When GeSi<sub>4</sub>C<sub>4</sub>Sn (space group Cm, No. 8) is calculated with DFT-r2SCAN, the density of states N(E) averaged over approximately E<sub>F</sub> ± 0.4 eV is 0.093 states/eV per atom.
When Pd<sub>2</sub>PtCo<sub>3</sub>O<sub>6</sub> (space group C2/m, No. 12) is calculated with DFT-PBE, the density of states N(E) averaged over approximately E<sub>F</sub> ± 0.4 eV is 0.257 states/eV per atom.